Computed values

When the reaction Ir(MeCp)(cod)* → Ir(cyclo[C(CH2)CHCHCHCH])(cod)* + H* on Ir(111) precovered with 1.2 (MeCp) per nm² (1.61 nm² cell, cod: 1,5-cyclooctadiene) is calculated with optB88-vdW//rev-vdW-DF2 (remark: the same calculation in rev-vdW-DF2 missed its lab check on clean surfaces' barriers; it binds differently on the clean surface), the change in apparent activation energy relative to the clean surface, both measured from the gas phase is 0.32 eV.
When the reaction CO* → C* + O* on Si-terminated C54-TiSi2(111) precovered with 13.2 Si per nm² (cell cross-section 1.36 nm^2) is calculated with RPBE//rev-vdW-DF2 (remark: the surface itself rearranges; the search may have missed a lower arrangement of the layer; the clean surface's value is doubtful), the change in apparent activation energy relative to the clean surface, both measured from the gas phase is -0.14 eV.
When the reaction SiH4* → SiH3* + H* on Si-terminated CoSi2(111) precovered with 3.6 CO per nm² (cell cross-section 1.12 nm^2) is calculated with r2SCAN+rVV10//rev-vdW-DF2 (remark: the same calculation in rev-vdW-DF2 missed its lab check on clean surfaces' barriers; the clean surface's value is doubtful), the change in apparent activation energy relative to the clean surface, both measured from the gas phase is 0.90 eV.
We ran optB88-vdW//rev-vdW-DF2 on the elementary step AlH(CH3)2* → Al(CH3)2* + H* on NiAl(110) (Al/Ni termination, CO precoverage 8.5 nm⁻²) (cell cross-section 0.94 nm^2) (remark: the same calculation in rev-vdW-DF2 missed its lab check on clean surfaces' barriers; it binds differently on the clean surface) and found that its change in apparent activation energy relative to the clean surface, both measured from the gas phase is 0.89 eV.
When the reaction Ru(C2H5)Cp(CO)2* + O* → Ru(CH3CH)Cp(CO)2* + OH* on Ru(0001) precovered with 7.5 O per nm² (cell cross-section 1.59 nm^2) is calculated with RPBE//rev-vdW-DF2 (remark: the clean surface's cell may differ in width), the change in apparent activation energy relative to the clean surface, both measured from the gas phase is 1.76 eV.
We ran rev-vdW-DF2 on the reaction SiH4* → SiH3* + H* on Mo(110) precovered with 10.7 O per nm² (1.12 nm² cell) (remark: this method missed its lab check on clean surfaces' barriers; the layer has a lower arrangement that the search missed; it binds differently on the clean surface; the clean surface's value is doubtful) and found that its change in apparent activation energy relative to the clean surface, both measured from the gas phase is 2.22 eV.
When CO2(ads) → CO(ads) + O(ads) on tetragonal MoSi2(112) (Si termination, O precoverage 7.3 nm⁻²) (cell cross-section 1.24 nm^2) is calculated with optB88-vdW//rev-vdW-DF2 (remark: the same calculation in rev-vdW-DF2 missed its lab check on clean surfaces' barriers; the layer has a lower arrangement that the search missed; the surface itself rearranges; counts from the reactant's rearranged layer; the top may be too high, as its layer is in a higher form than the reactant's; may include a further rebuilding of the surface; only an estimate, as no saddle converged), the change in apparent activation energy relative to the clean surface, both measured from the gas phase is -0.69 eV.
When the reaction Al(CH3)3* → Al(CH3)2* + CH3* on Al-terminated θ-CuAl2(001) precovered with 1.6 dmap per nm² (1.83 nm² cell, dmap: 1-dimethylamino-2-propoxide) is calculated with optB88-vdW//rev-vdW-DF2 (remark: the same calculation in rev-vdW-DF2 missed its lab check on clean surfaces' barriers; the layer rearranges into a higher form than its reference, and a lower one may exist; the clean surface's cell may differ in width), the change in apparent activation energy relative to the clean surface, both measured from the gas phase is 0.07 eV.